Relaxed structures from a DFT study of interstitial Ta at the perfect 60° dislocation in Si (Fd-3m)

They can include metastable forms and reference structures, such as a clean host or a free molecule. Learned potentials proposed many of the starting structures, and made any amorphous part.

The defect in the dipole's cell (Si576Ta, charge +1), relaxed in r2SCAN:
577
Lattice="18.2425 -18.9558 -1.0481 21.6862 18.9558 0.6063 0 0 15.3992" pbc="T T T"
Si 23.815 -0.399 -0.187
Si 25.956 0.446 -0.195
Si 17.606 -2.758 -0.06
Si 19.833 -16.199 0.01
Si 22.116 -15.402 0.022
Si 15.461 -3.596 0.007
Si 22.085 -3.56 -0.037
Si 24.293 -2.738 -0.016
Si 15.49 -15.43 0.067
Si 15.637 -13.08 0.135
Si 22.273 -13.033 0.071
Si 24.546 -12.271 0.111
Si 17.841 -12.249 0.088
Si 17.882 -9.891 0.106
Si 24.585 -9.876 0.108
Si 20.091 -9.086 0.081
Si 13.489 -6.835 0.144
Si 20.031 -6.723 0.05
Si 26.829 -6.65 0.122
Si 15.628 -5.949 0.086
Si 22.24 -5.925 0.05
Si 29.112 -3.308 0.136
Si 11.297 -3.181 0.139
Si 13.534 -9.152 0.174
Si 26.841 -9.075 0.167
Si 29.083 -5.758 0.188
Si 11.336 -9.884 0.343
Si 31.562 -2.63 0.344
Si 10.894 -0.933 0.329
Si 32.247 -0.322 0.446
Si 9.125 -6.145 0.481
Si 38.817 -0.421 0.516
Si 34.522 0.401 0.517
Si 6.912 -6.791 0.604
Si 9.145 -3.859 0.585
Si 34.958 2.736 0.73
Si 5.006 -2.749 0.756
Si 30.803 3.83 0.892
Si 33.024 6.767 0.88
Si 5.448 -0.413 0.969
Si 7.719 0.31 1.037
Si 1.164 0.414 0.976
Si 30.812 6.117 1
Si 29.059 0.904 1.14
Si 8.406 2.62 1.133
Si 28.597 9.859 1.143
Si 28.647 3.151 1.335
Si 10.842 3.292 1.341
Si 10.84 5.745 1.296
Si 26.441 6.807 1.338
Si 13.085 9.062 1.316
Si 26.4 9.126 1.309
Si 24.305 13.062 1.349
Si 17.672 5.921 1.433
Si 24.296 5.934 1.395
Si 13.092 6.637 1.359
Si 19.886 6.712 1.431
Si 19.837 9.075 1.402
Si 15.341 9.868 1.376
Si 22.049 9.876 1.376
Si 22.097 12.235 1.396
Si 15.388 12.262 1.379
Si 17.665 13.026 1.414
Si 24.477 15.413 1.423
Si 15.617 2.731 1.494
Si 22.306 2.749 1.54
Si 17.824 3.554 1.513
Si 24.458 3.582 1.474
Si 17.854 15.393 1.471
Si 20.14 16.192 1.48
Si 13.969 -0.454 1.673
Si 20.529 -0.409 1.724
Si 27.189 -0.292 1.748
Si 16.106 0.393 1.66
Si 22.708 0.407 1.73
Si 18.765 -15.397 1.945
Si 18.737 -3.568 1.876
Si 25.533 -3.499 1.936
Si 14.363 -2.805 1.925
Si 20.919 -2.758 1.862
Si 16.53 -16.234 1.97
Si 18.929 -13.038 2.001
Si 21.167 -12.238 1.996
Si 21.211 -9.87 2.005
Si 16.787 -9.098 2.035
Si 23.448 -9.081 2.021
Si 16.723 -6.745 2.01
Si 23.405 -6.701 1.983
Si 18.905 -5.928 1.965
Si 25.639 -5.883 2.021
Si 12.356 -3.911 2.045
Si 27.779 -2.608 1.99
Si 14.574 -12.263 2.068
Si 14.605 -9.927 2.095
Si 27.969 -9.921 2.11
Si 30.226 -6.619 2.136
Si 12.427 -6.193 2.121
Si 10.232 -9.167 2.305
Si 32.515 -5.873 2.251
Si 32.649 -3.49 2.296
Si 31.18 0.705 2.27
Si 10.223 -6.867 2.366
Si 35.002 -2.756 2.351
Si 35.518 -0.426 2.438
Si 8.132 -2.953 2.545
Si 37.787 0.384 2.456
Si 5.866 -5.969 2.551
Si 5.95 -3.643 2.648
Si 33.962 3.613 2.672
Si 10.848 -0.9 2.774
Si 31.759 2.931 2.763
Si 34.056 5.943 2.775
Si 2.209 -0.399 2.898
Si 4.493 0.405 2.936
Si 8.573 -0.671 2.957
Si 4.962 2.743 2.993
Si 29.72 6.813 2.979
Si 29.697 9.118 3.038
Si 7.305 3.465 3.059
Si 7.42 5.857 3.092
Si 27.555 6.032 3.244
Si 9.707 6.6 3.196
Si 11.957 9.904 3.219
Si 25.312 9.926 3.227
Si 12.149 2.627 3.321
Si 14.284 5.881 3.305
Si 16.517 6.7 3.346
Si 23.189 6.727 3.317
Si 16.479 9.081 3.312
Si 23.138 9.08 3.294
Si 18.72 9.863 3.326
Si 18.772 12.231 3.338
Si 25.347 12.253 3.259
Si 21.016 13.029 3.332
Si 25.56 2.796 3.415
Si 14.393 3.498 3.383
Si 21.169 3.56 3.444
Si 27.656 3.704 3.373
Si 21.004 5.918 3.361
Si 21.211 15.389 3.39
Si 23.453 16.219 3.371
Si 12.687 0.308 3.502
Si 18.985 2.754 3.459
Si 17.211 -0.42 3.626
Si 19.373 0.406 3.618
Si 23.918 -0.389 3.678
Si 26.089 0.486 3.676
Si 15.473 -3.602 3.848
Si 22.081 -3.556 3.805
Si 17.616 -2.764 3.788
Si 24.293 -2.74 3.818
Si 19.833 -16.194 3.857
Si 15.475 -15.429 3.902
Si 22.113 -15.394 3.869
Si 22.272 -13.029 3.918
Si 17.839 -12.251 3.934
Si 20.09 -9.086 3.927
Si 20.031 -6.722 3.893
Si 15.627 -5.956 3.939
Si 22.241 -5.923 3.89
Si 11.219 -3 3.855
Si 15.63 -13.076 3.972
Si 24.544 -12.267 3.956
Si 17.88 -9.891 3.953
Si 24.584 -9.875 3.953
Si 26.839 -9.077 4.012
Si 13.502 -6.876 4.048
Si 26.824 -6.653 3.968
Si 29.076 -5.762 4.027
Si 29.087 -3.315 3.974
Si 13.537 -9.186 4.053
Si 11.332 -9.909 4.197
Si 31.521 -2.629 4.219
Si 32.082 -0.299 4.216
Si 9.133 -6.1 4.318
Si 34.425 0.414 4.328
Si 6.921 -6.764 4.445
Si 9.137 -3.801 4.412
Si 38.83 -0.426 4.362
Si 5.032 -2.75 4.618
Si 34.933 2.739 4.564
Si 33.013 6.739 4.737
Si 1.154 0.42 4.814
Si 30.813 3.764 4.78
Si 5.551 -0.425 4.856
Si 30.803 6.067 4.867
Si 7.891 0.289 4.974
Si 8.439 2.626 4.992
Si 28.6 9.882 4.984
Si 10.846 5.75 5.148
Si 26.429 6.844 5.133
Si 26.396 9.156 5.129
Si 10.858 3.3 5.199
Si 24.294 5.943 5.236
Si 13.095 6.64 5.21
Si 13.086 9.066 5.163
Si 15.34 9.873 5.23
Si 22.051 9.875 5.226
Si 22.101 12.235 5.246
Si 15.385 12.267 5.235
Si 24.313 13.058 5.21
Si 15.608 2.729 5.341
Si 28.729 2.956 5.33
Si 24.442 3.59 5.323
Si 17.67 5.915 5.284
Si 19.885 6.708 5.283
Si 19.838 9.073 5.251
Si 17.666 13.024 5.267
Si 17.861 15.389 5.309
Si 24.495 15.413 5.276
Si 20.143 16.189 5.321
Si 22.295 2.755 5.381
Si 17.821 3.546 5.364
Si 13.838 -0.501 5.495
Si 16.002 0.38 5.495
Si 22.699 0.412 5.542
Si 20.535 -0.41 5.551
Si 18.733 -3.572 5.724
Si 20.909 -2.759 5.703
Si 27.24 -0.303 5.683
Si 16.522 -16.224 5.811
Si 18.763 -15.399 5.792
Si 21.163 -12.243 5.845
Si 23.384 -6.714 5.83
Si 18.91 -5.93 5.813
Si 12.287 -3.742 5.808
Si 25.482 -3.522 5.777
Si 14.37 -2.81 5.761
Si 27.715 -2.638 5.797
Si 18.925 -13.04 5.85
Si 14.592 -12.276 5.923
Si 21.203 -9.876 5.853
Si 16.791 -9.096 5.885
Si 23.44 -9.093 5.868
Si 16.73 -6.742 5.859
Si 12.38 -6.067 5.937
Si 25.615 -5.903 5.864
Si 14.621 -9.951 5.954
Si 27.964 -9.918 5.957
Si 30.218 -6.609 5.978
Si 10.236 -9.15 6.145
Si 32.504 -5.841 6.101
Si 10.215 -6.847 6.205
Si 32.679 -3.45 6.169
Si 35.029 -2.736 6.183
Si 35.5 -0.401 6.247
Si 37.783 0.394 6.281
Si 31.403 0.623 6.252
Si 5.883 -5.964 6.407
Si 8.19 -2.952 6.42
Si 29.117 0.851 6.417
Si 5.989 -3.633 6.512
Si 34.008 3.623 6.538
Si 31.825 2.918 6.648
Si 34.071 5.949 6.631
Si 2.191 -0.394 6.723
Si 4.456 0.417 6.743
Si 4.962 2.748 6.833
Si 29.708 6.839 6.816
Si 8.774 -0.728 6.914
Si 7.306 3.479 6.898
Si 7.417 5.865 6.935
Si 29.699 9.14 6.877
Si 9.706 6.605 7.043
Si 27.581 3.869 7.136
Si 27.506 6.154 7.059
Si 23.143 9.082 7.145
Si 11.954 9.91 7.065
Si 25.329 9.903 7.086
Si 25.365 12.241 7.115
Si 12.151 2.596 7.179
Si 25.551 2.802 7.249
Si 14.39 3.487 7.236
Si 14.282 5.874 7.155
Si 21.013 5.917 7.212
Si 16.515 6.695 7.197
Si 23.198 6.729 7.168
Si 16.482 9.078 7.159
Si 18.722 9.859 7.174
Si 18.774 12.226 7.184
Si 21.016 13.025 7.18
Si 21.222 15.383 7.222
Si 23.451 16.224 7.206
Si 18.989 2.752 7.31
Si 21.174 3.557 7.298
Si 17.21 -0.416 7.442
Si 12.75 0.281 7.425
Si 19.385 0.404 7.449
Si 23.8 -0.399 7.51
Si 25.937 0.456 7.499
Si 22.05 -3.565 7.648
Si 17.611 -2.759 7.634
Si 19.836 -16.199 7.705
Si 22.116 -15.406 7.719
Si 20.023 -6.726 7.745
Si 22.228 -5.929 7.739
Si 15.464 -3.597 7.704
Si 24.244 -2.744 7.656
Si 15.516 -15.408 7.767
Si 15.646 -13.064 7.835
Si 22.267 -13.041 7.769
Si 24.537 -12.286 7.809
Si 17.848 -12.242 7.787
Si 17.882 -9.887 7.804
Si 24.563 -9.899 7.806
Si 20.089 -9.087 7.778
Si 13.49 -6.836 7.843
Si 26.741 -6.708 7.829
Si 15.629 -5.951 7.784
Si 28.965 -5.847 7.849
Si 28.775 -3.433 7.811
Si 11.297 -3.181 7.84
Si 13.533 -9.154 7.873
Si 26.814 -9.112 7.864
Si 11.334 -9.886 8.042
Si 10.894 -0.933 8.03
Si 9.125 -6.145 8.181
Si 31.823 -2.558 8.196
Si 38.832 -0.416 8.203
Si 32.353 -0.258 8.202
Si 34.593 0.462 8.219
Si 6.912 -6.79 8.303
Si 9.144 -3.859 8.286
Si 34.989 2.779 8.435
Si 5.002 -2.749 8.454
Si 30.793 3.828 8.599
Si 33.02 6.763 8.58
Si 5.445 -0.412 8.666
Si 7.717 0.31 8.736
Si 1.174 0.415 8.668
Si 30.806 6.116 8.701
Si 8.405 2.621 8.831
Si 28.597 9.86 8.84
Si 29.065 0.868 8.858
Si 28.642 3.123 9.039
Si 10.842 3.292 9.04
Si 10.84 5.746 8.992
Si 26.44 6.807 9.035
Si 13.096 9.064 8.996
Si 26.399 9.126 9.007
Si 24.307 13.063 9.048
Si 17.674 5.918 9.132
Si 24.294 5.936 9.094
Si 13.092 6.635 9.057
Si 19.887 6.711 9.13
Si 19.838 9.074 9.1
Si 15.346 9.874 9.076
Si 22.05 9.876 9.076
Si 22.1 12.235 9.095
Si 15.383 12.274 9.062
Si 17.673 13.023 9.114
Si 17.916 15.385 9.117
Si 24.472 15.415 9.116
Si 15.619 2.729 9.193
Si 22.302 2.751 9.239
Si 17.825 3.551 9.213
Si 24.453 3.585 9.172
Si 20.185 16.194 9.16
Si 13.97 -0.455 9.373
Si 20.522 -0.41 9.423
Si 27.156 -0.285 9.435
Si 16.108 0.391 9.361
Si 22.698 0.408 9.429
Si 18.783 -15.39 9.645
Si 18.733 -3.568 9.577
Si 25.377 -3.545 9.629
Si 14.368 -2.807 9.624
Si 20.912 -2.758 9.564
Si 16.555 -16.214 9.67
Si 18.931 -13.033 9.702
Si 21.166 -12.242 9.696
Si 21.199 -9.878 9.705
Si 16.788 -9.096 9.736
Si 23.431 -9.099 9.721
Si 16.723 -6.744 9.71
Si 23.358 -6.724 9.684
Si 18.905 -5.928 9.665
Si 25.577 -5.915 9.724
Si 12.359 -3.91 9.744
Si 27.541 -2.638 9.675
Si 14.578 -12.258 9.768
Si 14.606 -9.923 9.795
Si 27.969 -9.91 9.809
Si 30.128 -6.607 9.84
Si 12.429 -6.193 9.821
Ta 30.311 -3.965 9.778
Si 32.567 -5.805 9.945
Si 10.233 -9.167 10.005
Si 35.247 -2.706 10.041
Si 31.195 0.717 9.985
Si 10.225 -6.867 10.066
Si 33 -3.479 10.058
Si 35.588 -0.364 10.142
Si 8.128 -2.953 10.245
Si 37.843 0.408 10.156
Si 5.866 -5.968 10.251
Si 5.944 -3.641 10.348
Si 33.966 3.624 10.376
Si 10.847 -0.9 10.474
Si 31.759 2.944 10.471
Si 34.057 5.951 10.477
Si 2.208 -0.397 10.598
Si 4.494 0.405 10.636
Si 8.571 -0.67 10.656
Si 4.962 2.744 10.693
Si 29.716 6.819 10.677
Si 29.695 9.123 10.736
Si 7.308 3.467 10.759
Si 7.421 5.86 10.792
Si 27.552 6.034 10.94
Si 9.714 6.604 10.896
Si 11.987 9.893 10.912
Si 25.311 9.928 10.925
Si 12.148 2.627 11.021
Si 14.285 5.882 11.004
Si 16.519 6.698 11.044
Si 23.19 6.726 11.018
Si 16.482 9.08 11.01
Si 23.137 9.08 10.994
Si 18.723 9.861 11.025
Si 18.777 12.229 11.036
Si 25.347 12.255 10.959
Si 21.02 13.029 11.031
Si 25.552 2.798 11.113
Si 14.393 3.498 11.082
Si 21.17 3.56 11.146
Si 27.649 3.706 11.067
Si 21.005 5.918 11.062
Si 21.218 15.387 11.09
Si 23.458 16.22 11.072
Si 12.687 0.308 11.201
Si 18.986 2.753 11.16
Si 17.212 -0.42 11.328
Si 19.374 0.405 11.321
Si 23.903 -0.39 11.377
Si 26.071 0.488 11.37
Si 22.055 -3.558 11.522
Si 17.62 -2.764 11.494
Si 24.257 -2.742 11.548
Si 19.836 -16.194 11.562
Si 15.492 -15.416 11.602
Si 22.114 -15.397 11.572
Si 22.267 -13.034 11.619
Si 17.843 -12.247 11.636
Si 20.089 -9.086 11.63
Si 20.024 -6.723 11.598
Si 15.63 -5.955 11.641
Si 22.23 -5.924 11.601
Si 15.476 -3.601 11.55
Si 28.806 -3.376 11.646
Si 11.22 -3.001 11.553
Si 15.636 -13.067 11.673
Si 24.537 -12.278 11.658
Si 17.88 -9.889 11.655
Si 24.567 -9.892 11.654
Si 26.82 -9.103 11.715
Si 13.505 -6.874 11.748
Si 26.754 -6.696 11.664
Si 13.539 -9.183 11.754
Si 28.981 -5.84 11.768
Si 31.718 -2.62 11.821
Si 11.334 -9.905 11.898
Si 32.153 -0.289 11.886
Si 9.134 -6.1 12.018
Si 34.465 0.445 12.03
Si 6.922 -6.763 12.145
Si 9.136 -3.801 12.11
Si 38.841 -0.422 12.077
Si 5.027 -2.751 12.322
Si 34.955 2.76 12.264
Si 33.015 6.744 12.439
Si 1.162 0.422 12.521
Si 30.808 3.786 12.476
Si 5.547 -0.425 12.558
Si 30.802 6.083 12.567
Si 7.888 0.289 12.674
Si 8.438 2.626 12.693
Si 28.599 9.884 12.684
Si 26.427 6.847 12.83
Si 26.395 9.158 12.827
Si 10.857 3.299 12.899
Si 10.846 5.75 12.85
Si 24.295 5.941 12.938
Si 13.095 6.638 12.908
Si 13.094 9.067 12.875
Si 15.344 9.871 12.925
Si 22.051 9.876 12.927
Si 22.101 12.236 12.948
Si 15.376 12.267 12.941
Si 24.313 13.059 12.91
Si 15.608 2.73 13.041
Si 28.724 2.976 13.023
Si 24.443 3.586 13.028
Si 17.671 5.914 12.984
Si 19.885 6.708 12.984
Si 19.837 9.073 12.953
Si 17.666 13.02 12.96
Si 24.488 15.413 12.983
Si 20.178 16.192 13.036
Si 22.295 2.756 13.084
Si 17.822 3.546 13.064
Si 17.91 15.378 13.053
Si 13.838 -0.5 13.196
Si 16.003 0.381 13.196
Si 22.701 0.412 13.248
Si 20.537 -0.41 13.256
Si 18.734 -3.571 13.436
Si 20.91 -2.759 13.426
Si 27.24 -0.292 13.363
Si 16.521 -16.226 13.514
Si 18.762 -15.4 13.496
Si 21.164 -12.242 13.548
Si 23.389 -6.708 13.537
Si 18.911 -5.929 13.52
Si 12.287 -3.741 13.507
Si 25.503 -3.513 13.489
Si 14.37 -2.809 13.462
Si 18.925 -13.04 13.552
Si 14.593 -12.276 13.624
Si 21.206 -9.874 13.556
Si 16.792 -9.096 13.588
Si 23.444 -9.088 13.573
Si 16.731 -6.742 13.563
Si 12.38 -6.065 13.637
Si 25.622 -5.895 13.582
Si 27.743 -2.613 13.592
Si 14.622 -9.951 13.656
Si 27.964 -9.919 13.661
Si 30.218 -6.618 13.693
Si 10.237 -9.147 13.846
Si 32.506 -5.862 13.801
Si 32.679 -3.479 13.813
Si 10.216 -6.845 13.905
Si 35.021 -2.747 13.899
Si 31.396 0.633 13.908
Si 35.494 -0.409 13.952
Si 37.777 0.391 13.992
Si 5.883 -5.964 14.108
Si 8.19 -2.953 14.118
Si 29.113 0.871 14.09
Si 5.99 -3.634 14.212
Si 34.009 3.624 14.236
Si 31.824 2.922 14.329
Si 34.073 5.949 14.332
Si 2.19 -0.394 14.433
Si 4.455 0.416 14.448
Si 4.961 2.748 14.537
Si 29.708 6.845 14.518
Si 8.774 -0.728 14.614
Si 7.305 3.479 14.601
Si 7.417 5.865 14.638
Si 29.699 9.144 14.578
Si 9.706 6.604 14.746
Si 27.578 3.883 14.833
Si 27.504 6.165 14.758
Si 23.143 9.081 14.845
Si 11.954 9.905 14.772
Si 25.329 9.902 14.786
Si 25.365 12.24 14.815
Si 12.15 2.597 14.879
Si 14.389 3.489 14.935
Si 14.281 5.875 14.857
Si 21.013 5.917 14.913
Si 16.514 6.695 14.894
Si 23.199 6.728 14.869
Si 16.48 9.077 14.86
Si 18.72 9.86 14.876
Si 18.769 12.227 14.888
Si 21.013 13.026 14.88
Si 23.447 16.223 14.92
Si 18.99 2.753 15.011
Si 25.559 2.795 14.953
Si 21.175 3.557 15
Si 21.216 15.383 14.954
Si 17.211 -0.415 15.144
Si 12.749 0.282 15.124
Si 19.386 0.405 15.152
